Crystal, Space group, System, Method, Remark, Result
amorphous Al2O3 film with W(110) top and bottom electrodes and 6.2 × 10¹⁴ cm⁻² of extra oxygen, -, O atom (bonded to 3 Al at 1.82 to 1.88 Å; 2.8 Å from the defect's centre; 3.3 Å into the amorphous Al2O3 from the electrode's outer plane) at interstitial O (1.3 Å outside the electrode's outer plane) in a stack, LAK ΔSCF on r²SCAN geometries, "atoms' shifts narrowly missed their lab check; one small model of the interface; the stack has a lower, rebuilt form; the oxide's binding energies are probably too high", "core-level O 1s binding energy (from the Fermi level, calibrated to one measured line) 531.69 eV"
"monolayer MoS2, after adsorbing 8.6 Cl per nm²", -, 1.40 nm² cell, r²SCAN+rVV10, "a rebuilt layer, which a real surface needn't reach; its electronic state is in doubt", shift of the vacuum level from the unmodified surface (against the potential deep in the slab) 0.50 eV
"polar orthorhombic (Pca21) HfO2 with Y on 6.25% of the cation sites and compensating vacancies on 1.56% of the O sites, with the dopants filling adjacent cation planes in turn, normal to the polar phase's b axis", -, "stress-free, Hf30Y2O63 cell, single domain, axis 1 the long one and 3 along the polarization as counted from fluorite", LDA, not checked against measurements, elastic constant C11 408 GPa; elastic constant C22 396 GPa; elastic constant C33 383 GPa; elastic constant C23 132 GPa; elastic constant C13 129 GPa; elastic constant C12 164 GPa
oxygen interstitial near the heterointerface of an amorphous SiO2 film on amorphous InGaZnO4, -, "3.7 Å into the amorphous InGaZnO4 from interface 1, bonded to 1 O at charge +2, bonded to 2 Ga + 1 In at charge -2", HSE06, one site in one model; the glass itself may hold the carrier; includes a wider rearrangement of the stack; the defect moves or rebonds away from this site; not converged with the cell's size; its depth differs with its charge; this method missed its lab check; includes rebonding, mass-weighted displacement ΔQ between the charge states (+2/0) 31.3 amu^½ Å
a CuInP2S6-type monolayer of CuGaP2Se6 in its polar form, -, "the polar form is taken with its dipole pointing up, in an applied vertical field D/ε0, positive upward, atoms held fixed, steps are vacuum above minus below, without the applied field's own drop", r²SCAN+rVV10, not checked against measurements, electrostatic potential step at 2 V/nm 1447.8 mV
the aqueous oxidation of the Si-P bond of SiH2(OH)-PH2 (a cluster model of phosphorus-doped silicon) by H2O2 with HCl, -, "3 further explicit waters, etchant at 1 mol/L, its parts already together, multistep oxidation", DLPNO-CCSD(T)/CBS//B3LYP-D4 plus ωB97M-V/SMD solvation, this method missed its lab check, "Gibbs energy of the reactant complex relative to the separated reactants (25 °C) 19.0 kJ/mol; Gibbs energy of the first transition state relative to the separated reactants (Si-O forms and 2 H transfers, 25 °C) 63.3 kJ/mol; Gibbs energy of the intermediate relative to the separated reactants (adduct, 25 °C) 49.7 kJ/mol; Gibbs energy of the second transition state relative to the separated reactants (P-O forms, Si-P breaks, O-O breaks and H transfer, 25 °C) 87.0 kJ/mol; Gibbs energy of the product complex relative to the separated reactants (25 °C) -422.9 kJ/mol"
Ir(EtCp)(cod) adsorbed on Ir(211) precovered with 7.7 NH per nm², -, "1.82 nm² cell, cod: 1,5-cyclooctadiene", rev-vdW-DF2, an adsorbed state may be short-lived, net Bader charge on the adsorbate -0.04 e; work function change on adsorption 0.15 eV; highest harmonic wavenumber of the adsorbate 3151 cm-1
ordered Hf0.5Zr0.5O2, "Pc, No. 7", "substitutional gold on the hafnium site, polar orthorhombic phase, Hf and Zr in alternate (001) planes, charge 0, spin 1/2, about C1 symmetry, nucleus: Hf with 7 O at 2.05 to 2.25 Å, 4.56 Å from the atom with the most spin", PBEsol on HSE06 geometries, hardly checked against measurements for such a metal; the isotropic part lacks core polarization, isotropic ¹⁷⁷Hf hyperfine coupling a -2.18 MHz; axial ¹⁷⁷Hf hyperfine coupling b (A∥ = a + 2b) 0.44 MHz
intermediate in the aqueous cleavage of the Ge-Ge bond of GeH2(GeH3)-GeH3 (a cluster model of germanium) by water, -, "4 further explicit waters, in pure water, direct path with no adduct; at this point: with the bond broken and a new group on the center", B3LYP-D4/C-PCM, -, Ge-Ge distance (bond to the leaving group) 6.111 Å; Ge-O distance (new bond) 1.848 Å; angle between the new bond and the bond to the leaving group 13 degrees
short-circuited Mo(110)/Pca2_1-Hf0.5Zr0.5O2(001)/Mo(110) heterostructure, -, "8 cation planes thick, ordered alloy, bcc Mo strained to fit the film, abrupt single-domain model, polarization counted from cubic fluorite, with Nb in place of the metal of the electrode's first plane at its top interface, polarized away from the top interface, planes counted from the interface that the polarization points away from", r²SCAN+rVV10, not checked against measurements, density of states at the Fermi level in cation plane 1 0.16 per eV per cation; density of states at the Fermi level in cation plane 2 0.0078 per eV per cation; density of states at the Fermi level in cation plane 3 0.00085 per eV per cation; density of states at the Fermi level in cation plane 4 7.6e-05 per eV per cation; density of states at the Fermi level in cation plane 5 5.4e-05 per eV per cation; density of states at the Fermi level in cation plane 6 0.00071 per eV per cation
short-circuited Pd(001)/PbZr0.5Ti0.5O3(001)/Pd(001) capacitor with a tetragonal P4mm film, -, "17 cation planes thick, ending in (Zr,Ti)O2, ordered alloy, fcc Pd strained to fit the film, abrupt single-domain model, planes counted from the interface that the polarization points away from", r²SCAN+rVV10, not checked against measurements, mean cation Bader charge in cation plane 13 2.46 e; mean cation Bader charge in cation plane 14 1.40 e; mean cation Bader charge in cation plane 15 2.46 e; mean cation Bader charge in cation plane 16 1.40 e; mean cation Bader charge in cation plane 17 2.26 e
hydroxylated (0001) slab of hexagonal La2O3 bearing 10.0 OH per square nanometer of surface, -, "reaction OH* + H2O2 → OOH* + H2O (surface group's replacement), 1.20 nm² cell", rev-vdW-DF2//r²SCAN+rVV10, not checked against measurements; a higher saddle may lie on the way; the barrier may be largely the molecule's release from another site; the product isn't quite the equation's, "activation barrier (from the adsorbed state) 0.43 eV; transition-state energy (relative to the separated reactants) -0.74 eV; reverse barrier (from the adsorbed products) 0.00 eV; overall barrier (largest rise from any state to a later one, desorption included) 0.80 eV"
adsorbed CO2 on θ-CuAl2(101) with mixed Al/Cu termination, -, -, r²SCAN+rVV10//rev-vdW-DF2, the same calculation in rev-vdW-DF2 missed its lab check, "adsorption energy (negative if bound) -0.84 eV; formation energy (against H2O(g), CH4(g) and H2(g)) 1.48 eV"
"SiHBr2/MoSi2(110) (tetragonal phase, Mo/Si-terminated)", -, -, RPBE//rev-vdW-DF2, "the same calculation in rev-vdW-DF2 missed its lab check; some starts fell apart, so it may be short-lived", "formation energy (against HBr(g), SiH4(g) and H2(g)) -2.19 eV"
monoclinic HfO2 with a fluorinated (001) face carrying bridging fluorine at an areal density of 7.6 nm⁻², -, "F atom (bonded to Cl, and to Hf of the surface) of intact adsorbed ClF3, coverage 0.95 per nm²", r²SCAN ΔSCF on r²SCAN+rVV10 geometries, "not checked against measurements; one of several forms of this termination; the surface is metastable, as it has a lower form; at best metastable, as a reacted form is lower; less sure, as electrons probably drifted into a level that the hole pulls down", "core-level F 1s binding-energy shift (relative to F bonded to Cl in gaseous ClF3, 1.71 Å from its heavy neighbour) -0.75 eV; final-state (screening) part of the F 1s shift (relative to F bonded to Cl in gaseous ClF3, 1.71 Å from its heavy neighbour) -1.68 eV"
c-BN, -, "substitutional nickel on the boron site, charge 0, spin 3/2, about Td symmetry, nucleus: B with 4 N at 1.55 to 1.56 Å, 5.12 Å from the atom with the most spin, mean of 12 alike", DD-PBE0 on HSE06 geometries, -, isotropic ¹¹B hyperfine coupling a 0.23 MHz; axial ¹¹B hyperfine coupling b (A∥ = a + 2b) 0.20 MHz; quadrupole coupling eQVzz/h of ¹¹B 0.09 MHz; net spin on the atom (in its Voronoi cell) 0.002 electrons
amorphous SiO2 with 4.1 OH per nm², -, "band of the O-H stretch of weakly hydrogen-bonded OH bonded to Si (one mode per cell) at the reacting site before the step O-H* + O-MoCl4* → (O)2MoCl3* + HCl (earlier: MoCl5 binds at O-H and loses Cl as HCl), 1.5 nm² cell", PBEsol, "not checked against measurements; one small patch, and a learned potential made the glass", "infrared intensity (per cell, field normal to the surface) 100 km/mol"
"polar orthorhombic ZrO2 (No. 29) with Al on 6.25% of cation sites, filling adjacent cation planes perpendicular to the b axis one after another, and compensating vacancies on 1.56% of O sites", -, "stress-free, Zr30Al2O63 cell, lowest unconstrained path found for polarization reversal in 32 formula units", HSE06 on r²SCAN+rVV10 geometries, not checked against measurements, switching barrier 7.2 meV per formula unit
(10-10) face of beta-Si3N4 carrying 4.5 NH2 and 4.5 NH groups per square nanometer, -, "etch step (*N)3SiF + HF(g) → (*N)2SiF2 + *NH (HF breaking the Si-N back bond), 1.32 nm² cell", r²SCAN+rVV10, charges from the smooth valence density, total Bader charge of the atoms that came from the gas (at the transition state) -0.21 e; total Bader charge of the atoms that came from the gas (with the products adsorbed) -0.41 e
gaseous Ti(OtBu)4, -, name: tetrakis(tert-butoxo)titanium, ωB97M-V without VV10//ωB97X-D3(BJ), not checked against measurements, mean static electronic polarizability 37.7 Å³
amorphous InGaZnO_x (In/Ga/Zn molar ratio 2/1/1), -, "O atom (neighbours Ga at 1.83 Å (which has 4 O), In at 2.19 Å (5 O), In at 2.21 Å (6 O), In at 2.58 Å (6 O)), defect-free, quenched sample 5, 1 eV broadening, energy scale calibrated to ZnO's measured peak", r²SCAN with half a core hole, not checked against measurements; a learned potential made the glass, peak cross-section of the O K-edge absorption (1st of 3 peaks) 0.93 Mb; peak cross-section of the O K-edge absorption (2nd of 3 peaks) 1.28 Mb; peak cross-section of the O K-edge absorption (3rd of 3 peaks) 0.56 Mb
wurtzite GaN, P63mc, "Fe on Ga's site next to Si on Ga's site, charge +1, spin 5/2, about C1 symmetry, nucleus: Ga with 4 N at 1.95 Å, 3.2 Å from the atom with the most spin", HSE06, the isotropic part lacks core polarization, principal ⁶⁹Ga hyperfine value (smallest in size) 5.26 MHz; principal ⁶⁹Ga hyperfine value (middle in size) 6.05 MHz; principal ⁶⁹Ga hyperfine value (largest in size) 8.77 MHz
interstitial H near the interface of amorphous HfO2 on monolayer WS2, -, "0.4 Å into the monolayer WS2 from interface 2, bonded to 1 O at charge +1, bonded to 1 Hf at charge -1", TASK, one site in one model; one charge is only metastable; the same calculation in HSE06 missed its lab check, transition level above valence band of monolayer WS2 (+1/0) 4.07 eV; transition level above valence band of monolayer WS2 (+1/-1) 2.76 eV
H2O adsorbed on CH2CHCHCH2-precovered Ru(0001) with 2.0 CH2CHCHCH2 per nm², -, 1.02 nm² cell, RPBE//rev-vdW-DF2, the same calculation in rev-vdW-DF2 missed its lab check on clean surfaces, adsorption energy (negative if bound) 0.00 eV; change in adsorption energy from the clean surface (positive if weaker) 0.17 eV